DFT results

formula	case	functional	remark	result
low quartz (silicon(IV) oxide)	nearest-neighbor C_{Si}–B_{Si} pair, charge 0, C1 symmetry, local vibrational mode: the highest of 6, mainly a stretch of O-C	PBEsol at r²SCAN's lattice	its lab check passed, but had no case like this	wave number within the harmonic approximation 1701 1/cm
gas-phase DI process e⁻ + ZnCl2(C2H4) → 2e⁻ + ZnCl2⁺ + C2H4	-	ωB97M-V//ωB97X-D3(BJ)	not checked against measurements	0 K thermochemical limit for the reaction 12.06 eV
non-crystalline InGaZnO4 carrying 6.9 OH per nm² of surface	N atom (bonded to 3 Si; accepting an H bond from O) of intact adsorbed trisilylamine, 0.86 nm⁻² coverage	HSE06 ΔSCF on r²SCAN+rVV10 geometries	not checked against measurements; one small patch, and a learned potential made the glass; the surface is metastable, as it has a lower form; at best metastable, as a reacted form is lower	N 1s core-level shift with respect to N bound to 3 Si atoms in gaseous SiH3(NSi2H6) -1.60 eV
wet-etch step in which aqueous HF2⁻ breaks the Sc-O bond of the Sc2O3 cluster model Sc(OH)2(H2O)-OSc(OH)2(H2O)	3 additional explicit water molecules, 1 M etchant, pathway in which the metal first binds the incoming group	LC-ωPBE-D3(BJ)/SMD//B3LYP-D4	this method missed its lab check; includes the metal's uptake of water; the metal may hold too few waters; forms with a further bridge, which can be much lower, were left out	ΔG of the reactant complex vs. separated reactants (25 °C) -44.6 kJ mol⁻¹; Gibbs free energy of the first transition state (Sc-F bond formation) relative to the separated reactants at 25 °C -12.1 kJ mol⁻¹; free energy of intermediate 1 (bond not yet cleaved, new ligand other than water bound to the metal) at 25 °C with respect to the separated reactants -97.4 kJ mol⁻¹; G_rel(TS2) at 25 °C (Sc–F bond making, isolated reactants = 0) -62.0 kJ mol⁻¹; G(INT2) − G(separated reactants) at 25 °C (bond intact, new non-aqua ligand on the metal) -123.8 kJ mol⁻¹; free energy of the third transition state (2 hydrogen transfers) relative to the isolated reactants at 25 °C -87.5 kJ mol⁻¹
reaction Mo(NH2)(Cp)* + H* → Mo(NH2)* + CpH* on Mo/N-terminated β-Mo2N(001)	-	optB88-vdW//rev-vdW-DF2	the same calculation in rev-vdW-DF2 missed its lab check; only an estimate, as no saddle converged	Ea relative to separately adsorbed reactants 2.14 eV
the gas-phase reaction Sn(allyl)Cl3 → SnCl3 + allyl	-	r²SCAN-D4//PBE0-D3(BJ)	not checked against measurements	bond dissociation enthalpy at 298 K 184.0 kJ mol⁻¹
Σ5 (310)[001] symmetric tilt coincidence-site-lattice boundary in CsCl-type IrAl with Ti occupying the Ir site	1 solute atom per 0.85 nm²	r2SCAN	not checked against measurements	effect of solute on work of separation, per solute atom, Rice-Wang (positive = cohesion-enhancing, negative = embrittling), ground-state solute site on either fracture surface -0.73 eV; W_sep(segregated) − W_sep(clean), solute at the lowest-energy site on either fracture surface -0.14 J m-2; free surface segregation energy E_seg (bulk IrAl substitutional reference, solute in its lowest-energy site on either fracture surface, exothermic negative) -2.06 eV
sapphire (aluminum(III) oxide)	point defect Hg_{Al}, charge -1, atom: O with 3 Al at 1.80 to 1.91 Å, 1 Hg at 2.08 Å and 1 O at 2.32 Å, 2.1 Å from the defect	PBEsol ΔSCF on r²SCAN geometries	such values missed their lab check	O 1s BE shift vs. pristine crystal -0.77 eV
ZnO (wurtzite)	(0001) film, -1% biaxial strain, single-domain	PBEsol	not checked against measurements	e33 1.13 C/m²; e31 -0.73 C/m²; e15 -0.54 C/m²; substrate-clamped piezoelectric coefficient (e31,f) -1.28 C/m²
monoclinic (P21/c) HfO2 with Zr on 25% of the cation sites, the dopants successively filling adjacent cation planes perpendicular to the polar phase's b axis	Hf24Zr8O64 supercell, zero stress	HSE06	-	εr^S (static, mean) 17.5; smallest principal component of the clamped static dielectric tensor 14.8; intermediate principal component of the static permittivity tensor (clamped) 18.0; largest principal static relative permittivity ε^S 19.8
bixbyite diindium trioxide	nearest-neighbor F_{i}–Ge_{In} pair, charge 0, on the In site with 6 O at 2.18 Å, atom: F with 4 In at 2.17 to 2.68 Å and 6 O at 2.43 to 2.71 Å, part of the defect	r2SCAN	-	F Bader charge q (ground state) -0.80 e
β-gallium sesquioxide	nearest-neighbor V_{O}–C_{O} pair, ground-state configuration in each charge state	r2SCAN	not checked against measurements	P_min (q = -2, EF at VBM), lowest principal value of the elastic dipole tensor Pij (P > 0 for expansion) 2.5 eV; elastic dipole P_mid (intermediate eigenvalue, positive for outward expansion of the crystal), charge -2, EF = VBM 9.9 eV; most positive principal value of the elastic dipole tensor for charge state -2, Fermi level pinned at the VBM (positive for an expansive defect) 14.8 eV
clean W(110) surface	C atom (in C4F3; bonded to F and C, and to 2 W of the surface) of reacted hexafluorobutadiene (split into 3 × F (on W) and C4F3 (on W)), 0.88 nm⁻² coverage	RPBE ΔSCF on r²SCAN+rVV10 geometries	its lab check passed, but had no case like this; other products may be lower	Fermi-referenced C 1s XPS binding energy calibrated to a single measured peak 285.28 eV
gas-phase dissociative electron attachment e⁻ + Hf(iPr)Cl3 → HfCl3⁻ + iPr	-	r²SCAN-D4//ωB97X-D3(BJ)	not checked against measurements	0 K thermochemical limit for the reaction 1.71 eV
electron-induced heterolytic cleavage GeH2I2 → GeH2I⁺ + I⁻ in the gas phase	-	CCSD(T)//ωB97X-D3(BJ)	not checked against measurements	0 K thermochemical limit for the reaction 7.39 eV
a-Si3N4 surface at coverages of 4.3 nm⁻² for NH2 and 4.3 nm⁻² for NH	N atom (bonded to 2 H and C, and to Si of the surface; donating an H bond to N) of intact adsorbed BuNH2, 0.86 nm⁻² coverage	PBEsol ΔSCF on r²SCAN+rVV10 geometries	its lab check passed, but had no case like this; one small patch, and a learned potential made the glass; the surface is metastable, as it has a lower form; a bond of the surface opens	N 1s binding energy (referenced to the vacuum level of the adsorbate-free surface, calibrated to one measured line) 405.37 eV; EB(N 1s) − EB(substrate N 1s) 4.20 eV